At the r²SCAN level, MgAgScSe3 in Cm shows a V/N of 27.2 Å^3/atom.
At the SOGGA level, FeNi5Pd2 in I4/mmm shows a total magnetic moment per atom of 0.80 Bohr magnetons per atom.
At the PBEsol level, Ir8Ni in I4/mmm (+2% (110) biaxial strain) shows a reflectivity at 589 nm of 76.65 %, an index of refraction n for 589 nm light of 2.716 and an index of refraction n for 193 nm light of 0.938.
At the rVV10 level, CrPd8 in I4/mmm (ferromagnetic (110) sheets with alternating magnetization) shows an average DOS within approximately ±0.4 eV of the Fermi level of 1.327 states/eV per atom and a highest spin moment of any atom of 2.472 μ_B.
At the vdW-DF3-opt2 level, tetragonal RhTi shows an average DOS within approximately ±0.2 eV of the Fermi level of 1.259 states/eV per atom and a mean Fermi speed of 3.491 10⁵ m/s.
At the LDA level, Ag2Cu2Ir3 in I4mm shows an average DOS within approximately ±0.2 eV of the Fermi level of 0.737 states/eV per atom.
According to r²SCAN, RuSiTa in Pnma has an average DOS within approximately ±0.4 eV of the Fermi level of 0.563 states/eV per atom.
At the PBEsol level, AgCoNi2 in Imm2 shows a total magnetic moment per atom of 0.71 Bohr magnetons per atom.
At the PBEsol level, Br6CoSn in R-3 shows a V/N of 26.4 Å^3/atom.
At the r²SCAN+D3(BJ) level, tetragonal calcium titanate perovskite (under uniaxial strain of +1.5% in the [110] direction, other dimensions fixed) (remark: doubtful) shows a directionally averaged hole effective mass (harmonic mean) of 1.962 m0.
According to optPBE-vdW, Au8Pt in I4/mmm has a V/N of 18.0 Å^3/atom.
At the HSE06 level, Li3MoO3Cl3 in R3 shows a theoretical density of 2.975 g/cm^3, an average nearest-neighbor distance ⟨dNN⟩ of 2.120 Å, a unit cell dimension a of 5.768 Å, a cell parameter along the c axis of 15.76 Å and an average of the 4 shortest interatomic distances from the Cl site of 2.458 Å.
At the DD-r²SCANH level, AgAlSc4Se8 in P-42m (uniaxial [100] strain of -2.4%) shows a calculated minimum vertical band gap of 2.886 eV.
At the MACE-MPA-0+D3(BJ) (machine-learned potential) level, Br5Cs2HfI in I4mm (-1% (110) biaxial strain) shows a V/N of 36.8 Å^3/atom.
According to PBEsol, AuIn2IrLi4 in P-6m2 has a V/N of 17.7 Å^3/atom.
At the r²SCAN level, AuBiS2 in R-3m shows a formation energy from the elements of -0.09 eV atom⁻¹.